1. CdCl₂/ZrSeS heterobilayer: r²SCAN+rVV10 interlayer adhesion energy 10.7 meV/Å^2, d_int 3.34 angstrom, interfacial dipole -0.0582 eV